Computed values

monoclinic Ag3AuZn (C2/c) was studied in r²SCAN, where its D(E) averaged from about 0.2 eV below to about 0.2 eV above EF equals 0.281 states/eV per atom.
Fe3CoPdIr (P3m1) was studied in LDA, where its D(E) averaged from about 0.2 eV below to about 0.2 eV above EF equals 1.098 states/eV per atom, its degree of spin polarisation around EF equals 4.76 %, its maximum local spin moment equals 2.473 μ_B, its spin-orbit-induced magnetic anisotropy energy (positive for an easy axis) equals -0.656 meV per atom, its E_MCA/V (easy axis positive) equals -8.798 MJ/m³ and its local orbital moment on the most magnetic species equals 0.084 μ_B.